Simulation summary

| compound | symmetry | system | functional | theoretical band gap [eV] | measured |
|---|---|---|---|---|---|
| H<sub>6</sub>NaPbRh | F-43m, no. 216 | - | RS-DDH | 2.9 | - |
| Kr | P6<sub>3</sub>/mmc, no. 194 | - | DD-RSH-CAM | 12.6 | Kr (solid, Fm-3m): band gap = 11.7 eV (from Wannier series limit, n=2 and 3 lines, optical exciton series) |
| Ge<sub>3</sub>Ni<sub>5</sub>Pt<sub>3</sub>Si<sub>5</sub> | Cm, no. 8 | - | LDA | 0.0 | - |
| AlGa3Te3Se | Cm | -0.5% biaxial strain in the (001) plane | rev-vdW-DF2 | 0.5 | - |